Calculated properties

* monoclinic Ba₆Pt₅Te₁₁(001) slab in C2/m: DFT-r2SCAN E_surf 0.11 J/m2
* cubic Hg₂Ta₂O₇(111) slab in Fd3̄m: r²SCAN+rVV10 (remark: may be polar) E_surf 1.43 J/m2
* rhombohedral TlCrS₂(0001) slab in R3̄m: r²SCAN+rVV10 E_surf 0.32 J/m2
* rhombohedral Nb₂Ru₃Ge₂(0001) slab in R3m: DFT-r2SCAN (remark: may be polar) E_surf 1.81 J/m2
* orthorhombic Co₂NiGe₃(001) slab in Cmmm: DFT-r2SCAN E_surf 1.34 J/m2
* Al5AsP4 in Cmc21, (310) surface: DFT-r2SCAN E_surf 0.91 J/m2
* monoclinic PtIn(201̄) slab in C2/m: DFT-r2SCAN E_surf 1.24 J/m2
* cubic RhBi₄(211) slab in Im3̄m: DFT-r2SCAN (remark: perhaps lowered by a distortion) E_surf 0.00 J/m2
* tetragonal KBaScMoO₆(111) slab in P4/nmm: DFT-r2SCAN E_surf 1.03 J/m2
* monoclinic La₂AlIrO₆(112) slab in P2₁/c: DFT-r2SCAN E_surf 1.54 J/m2
* monoclinic Gd₈MnGa₇O₂₄(101̄) slab in P2₁/c: DFT-r2SCAN E_surf 1.56 J/m2
* orthorhombic CsY₄Ge₅(010) slab in Cmcm: DFT-PBEsol E_surf 0.05 J/m2